First-principles data

Compound	Space group	System	Functional	Remark	Result
cubic Ta7Mo	Im-3m, No. 229	neutral v_Ta defect (next to 8 Ta), 32-atom host supercell, Ta-rich regime	PET-OMat-S (machine-learned potential)	-	formation energy 2.57 eV
tetragonal Sc2FeAl4Si2	I4/mmm, No. 139	-	PBEsol	doubtful: it relaxed to a cell whose proportions differ from the given one's by over 8%	density of states within about 0.4 eV of the Fermi level 0.429 states/eV per atom